Ag$_2$SiTe$_3$ (Imm2) by r2SCAN → ΔE$_f$ -0.08 eV per atom